compound  symmetry  case  functional  remark  largest single-site spin moment (m_max) [μB]
Na2NiVF7  Imma  -  LDA+U  not the ground state  1.863
NbVI6  P-31m  -  TASK  -  2.669
Rb2FeI4  P21  -  r²SCAN+rVV10  -  3.512
VCdI4  -  sheet  GGA-PBEsol  -  2.668
Na2PbMnCl6  R3  -  r²SCAN+rVV10  -  4.557
NiTaO4  I41md  -  GGA-PBEsol  -  0.790
Cs4RuO4(001) surface  I4/m  8.8 Å film  HSEsol  not the ground state  1.189
Li8TeSe3O16  P2  neutral missing Li atom (site 5 of 5), 28-atom cell  DFT-LDA  doubtful: the cell, or its vacuum, may be too small for this result  0.301
beta-AgGaO2  -  Cd at the Ga position, 1 in 8  r²SCAN  -  0.131
KTaO3  C2/m  neutral Li in an interstitial position, 30-atom cell  HSE  doubtful: differences from other cells or methods may come from unequal k-meshes, smearings or other settings  0.362
Fe4Co3(0001) surface  R-3m  17.0 Å film  HSE  -  3.423
Ca3BSbO3  P63/mmc  Cl at the O position, 1 in 18  r²SCAN+D3(BJ)-ATM  -  0.028
RbSmC2O6  C2/c  (001) surface, 6.7 Å film  HSE  -  4.908
LaFe3B4O12  R32  -  TASK  not the ground state  4.306
Hf2WTiO8  Pm  Cl at the O position (site 6 of 8), 1 in 16  HSE  -  1.536
ErSeI  Pmmn  2D sheet, 1 layer  r²SCAN+D3(BJ)  not the ground state  2.946